compound & symmetry & system & method & remark & result \\
\hline
rutile germanium dioxide & - & substitutional carbon impurity at the oxygen site (CO) & r²SCAN with HSE06 band edges & an unsure finite-size correction; the host's gap may be too narrow & ε(6+/4+) − Ev 1.24 eV; Ec − ε(6+/4+) 2.52 eV; ε(4+/0) − Ev 1.63 eV; Ec − ε(4+/0) 2.13 eV \\
Cl_Mo substitution at the coincidence-site-lattice interface between tetragonal MoSi2(110) and a graphene bilayer & - & 1 solute per 0.71 nm², 4:13 surface-cell coincidence, twist 13.9°, graphene strain 2.1% and 1.8% & rev-vdW-DF2 & the same calculation in r2SCAN missed its lab check; an idealized interface, with no sites tried inside the graphene & Rice-Wang embrittlement energy per solute atom, signed negative for embrittlers and positive for cohesion enhancers, solute ending up on the MoSi2 fracture surface -1.20 eV \\
wurtzite AlN & P63mc & Ca on Al's site next to interstitial H, charge -1, spin 1/2, about Cs symmetry, nucleus: Ca with 4 N at 2.19 to 2.24 Å and 1 H at 2.27 Å, part of the defect, 2.27 Å from the atom with the most spin & PBEsol on HSE06 geometries & this charge is never the stable one & ⁴³Ca nuclear quadrupole coupling constant -0.85 MHz; Voronoi atomic spin population ρ 0.004 electrons \\
O vacancy near the interface of HfO2/SiO2 on the Si(001) substrate & - & d = 0.4 Å into a-SiO2 from the second SiO2–HfO2 interface (#3), site coordinated by 2 Hf and 1 Si & TASK & one site in one model; one charge is only metastable; not converged with the cell's size; the same calculation in HSE06 missed its lab check & energy of the +2/0 charge transition level above the valence-band maximum of silicon -0.46 eV \\
an O vacancy with added H near the interface of Al2O3 on Ga-terminated GaAs(001) & - & 0.1 Å into the amorphous Al2O3 from interface 1, the upper cation-terminated (001) face of GaAs against Al2O3 & HISS & one site in one model; includes a wider rearrangement of the stack; a lower structure may be missing; its depth differs with its charge; not checked against measurements & ΔE_rxn for passivation at EF = (EC + EV)/2 of GaAs (molecular H2 reservoir, negative = exothermic) 0.17 eV \\
Si0.5Ge0.5(100) p(2×2), clean, with buckled (asymmetric) dimers & - & etch step CH3Cl(g) → CH3 (on 1 Ge) + Cl (on 1 Si) (CH3Cl breaking its C-Cl bond), 1.22 nm² surface cell & r²SCAN+rVV10 & not checked against measurements; one random arrangement of the alloy & adsorption energy ΔE_ads of the unreacted species (more negative = more strongly bound) -0.65 eV; energy of the product state with respect to the non-interacting reactants -2.81 eV \\
HfO2(-111) (monoclinic, clean surface) & - & O atom (bonded to H and O, and to Hf of the surface; donating an H bond to O) of intact adsorbed H2O2, surface coverage 0.76 nm⁻² & r²SCAN ΔSCF on r²SCAN+rVV10 geometries & its lab check passed, but had no case like this; at best metastable, as a reacted form is lower; less sure, as electrons probably drifted into a level that the hole pulls down & O 1s BE (vs. E_vac of the adsorbate-free surface, one-point calibration to experiment) 538.30 eV; O 1s CLS relative to the substrate component 2.82 eV; ΔBE_final(O 1s) vs. substrate peak 0.99 eV \\
dinickel silicide & Pnma & random vacancies on the Si sublattice, defect concentration 36% on the Si sublattice, 12.0 per 100 sites overall, FM starting configuration, frozen lattice, orientationally averaged & PBEsol + Kubo-Greenwood & the lattice partly rebuilt itself on relaxing; not fully relaxed & ρ0↑ (↑ = spin parallel to the starting moments) 210 uOhm cm; single-spin-channel residual resistivity ρ0 (spin antiparallel to the initial magnetisation) 210 uOhm cm \\
an extra H atom in amorphous W2C & - & in one cell, at the highest saddle of the easiest endless path, with nearby atoms W 1.76, W 1.78, W 2.08 Å away, without zero-point energy & RPBE on rescaled r²SCAN geometries & not checked against measurements; for H in metallic glasses such barriers are mostly above the measured ones; a learned potential made the glass & permeation activation energy (per atom, referenced to gas-phase H2) 0.87 eV; diffusion activation energy ED 0.71 eV \\
metathesis reaction MoO2F2 + BCl3 → MoO2ClF + BCl2F in the gas phase & - & - & transition-state theory with Eckart tunneling on ωB97M-V//ωB97X-D3(BJ) & not checked against measurements & log₁₀[k∞(100 °C)/(cm³ molec⁻¹ s⁻¹)] -16.3; log₁₀[k∞(200 °C)/(cm³ molec⁻¹ s⁻¹)] -15.9; log₁₀[k∞(300 °C)/(cm³ molec⁻¹ s⁻¹)] -15.6; log₁₀[k∞(400 °C)/(cm³ molec⁻¹ s⁻¹)] -15.4 \\
metathesis reaction TaH2Cl3 + AlH3 → TaH3Cl2 + AlH2Cl in the gas phase & - & - & collision-limit rate theory on PW6B95-D3(BJ)//ωB97X-D3(BJ) & not checked against measurements; no saddle was found, and the real rate may be far lower; the pair may be trapped as a complex & base-10 logarithm of an upper limit to the limiting high-pressure rate constant k∞ in cm³ molecule⁻¹ s⁻¹ at 100 °C -9.4; base-10 logarithm of an upper limit to the limiting high-pressure rate constant k∞ in cm³ molecule⁻¹ s⁻¹ at 200 °C -9.3; base-10 logarithm of an upper limit to the limiting high-pressure rate constant k∞ in cm³ molecule⁻¹ s⁻¹ at 300 °C -9.3; base-10 logarithm of an upper limit to the limiting high-pressure rate constant k∞ in cm³ molecule⁻¹ s⁻¹ at 400 °C -9.3 \\
aq. HO2⁻ oxidation of SiF3-Ge(SiH3)3 (Si-Ge bond, cluster model for SiGe) & - & extra explicit H2O: 3, etchant: 1 mol/L, reaction type: multistep oxidation & ωB97M-V/SMD//B3LYP-D4 & this method missed its lab check; the change with temperature is unreliable; ωB97M-V's barriers for Ge and SiGe are far above those from measured etch rates & Gibbs free energy barrier at 80 °C (largest rise from the reactants or any preceding minimum) 39.4 kJ mol⁻¹; common logarithm of the transition-state theory (TST) rate per bond per second in 1 molar etchant at 80 °C 7.0 \\
amorphous In-Ga oxide (In:Ga = 2:1) & - & O atom (bonded to 2 In and 1 Ga; 2.50 Å from the defect) at an O vacancy holding one H (charge -1; as H on metal; the missing O was bonded to 2 In and 1 Ga; nearest metals Ga at 1.9 Å, In at 2.1 Å, In at 2.3 Å, In at 3.2 Å and Ga at 3.3 Å) & HSE06 on r²SCAN geometries & such values missed their lab check; a learned potential made the glass; metals trap two of the electrons, and in HSE06 such forms are almost never as stable as charge +1; the sign means little, as η is near 1 & NQCC C_Q for ¹⁷O 3.42 MHz \\
Si-N cleavage by aqueous HF/H3PO4 in a Si(CH2SiH3)(OH)2-NHSiH3 cluster representing SiCN & - & extra explicit H2O: 3, etchant: 1 mol/L, preassociated, mechanism: associative & LC-ωPBE-D3(BJ)/SMD//B3LYP-D4 & this method missed its lab check; the change with temperature is unreliable; ωB97M-V's Si-N barriers are far below those from measured etch rates & log10 of the Eyring rate constant per bond (s⁻¹) at 80 °C and 1 M preassociated etchant 4.1; log10 of the Eyring rate constant per bond (s⁻¹) at 160 °C and 1 M preassociated etchant 3.7 \\
hexagonal La2O3 & P-3m1 & Co on La's site & HSE & less sure for a partly filled d or f shell; r2SCAN misplaces the host's 4f levels; the host's gap may be too narrow; this method missed its lab check & ε(3+/+) − Ev 0.93 eV; Ec − ε(3+/+) 4.30 eV; ε(+/0) − Ev 0.99 eV; Ec − ε(+/0) 4.25 eV; ε(0/-) − Ev 2.10 eV; Ec − ε(0/-) 3.14 eV \\
β-gallium oxide & - & substitutional vanadium impurity at the gallium site, charge 0, spin 1, on the Ga site with 6 O at a mean 2.00 Å, about Cs symmetry, nucleus: Ga with 4 O at 1.83 to 1.86 Å, 3.34 Å from the atom with the most spin, mean of 2 alike & r²SCAN on HSE06 geometries & - & e²qQ/h for ⁶⁹Ga 15.6 MHz; Voronoi atomic spin population ρ 0.004 electrons \\